Formula & Symmetry & Theory & ΔHf [eV per atom] \\
\hline
tetragonal RhPdZn2 & P4/mmm & r2SCAN & -0.56 \\